First-principles data

- intermetallic YAu2Ga2 in I4/mmm: r2SCAN meta-GGA E_f -0.6 eV per atom
- NiCu4Sn in Pmmn: r2SCAN meta-GGA real relative permittivity (n² − k²) at 633 nm -9.5, imaginary part of the dielectric constant at a wavelength of 633 nm 17
- Cs2PaI4Cl2 in C2/m: r²SCAN+rVV10 net magnetization 0.1 Bohr magnetons per atom
- lanthanum scandium indium oxide (La2ScInO) in P4/mmm: r2SCAN meta-GGA 5d-projected electron count per La site in the occupied bands 2.2, barycentre of the filled part of the La 5d band referenced to the Fermi energy -1.79 eV, 4f-projected electron count per La site in the occupied bands 0.1, barycentre of the filled part of the La 4f band referenced to the Fermi energy -1.87 eV, 3d-projected electron count per Sc site in the occupied bands 1.5, barycentre of the filled part of the Sc 3d band referenced to the Fermi energy -1.69 eV
- thallium protactinium chloride (TlPaCl6) in C2/m: r²SCAN+rVV10 b-axis hole effective mass 1.2 m₀, hole mass along an axis tilted 13° from [10−1] 1.6 m₀, hole mass along an axis tilted 2° from [101] 3.4 m₀
- lithium neodymium silver oxide (LiNd4AgO8) in Cmmm: HSE06 hybrid DFT (remark: 4f levels left out) calculated E_gap 2.2 eV
- intermetallic Cr8Mn in I4/mmm: r2SCAN meta-GGA elastic stiffness C11 214 GPa, elastic stiffness C12 10.3 GPa, elastic stiffness C13 3.1 GPa, elastic stiffness C33 265 GPa, elastic stiffness C44 105 GPa, elastic stiffness C66 104 GPa
- magnesium gallium fluoride (MgGa2F6) in C2/c: r2SCAN meta-GGA calculated direct band gap 4.67 eV
- TbYH2I4 in P-6m2: r²SCAN+rVV10 shifted to the HSE06 gap refractive index n (λ → ∞) 2.31, high-frequency relative permittivity 5.32, real refractive index (589 nm) 2.41, birefringence Δn at long wavelengths 0.022, optical anisotropy Δn (589 nm) 0.036, Abbe coefficient 17
- intermetallic Hf3Mn2Al in P4/mmm: r2SCAN meta-GGA ratio of absorption cross-section to particle volume for a small sphere suspended in water at wavelengths of 400 to 700 nm 7.7 μm²/μm³, ratio of absorption cross-section to particle volume for a small sphere suspended in water at wavelengths of 700 to 1350 nm 3.4 μm²/μm³
- calcium rhodium hydride (Ca4Rh3H12) in Im-3m: r2SCAN meta-GGA ε2^inter(0.5 eV) 29, ε2^inter(0.75 eV) 6.6, ε2^inter(1 eV) 2.6, ε2^inter(1.25 eV) 1.4, ε2^inter(1.5 eV) 1.5, ε2^inter(2 eV) 0.56
- intermetallic Ba3Au in Pnma: r2SCAN meta-GGA (remark: elastically unstable) ρ_calc 5.22 g/cc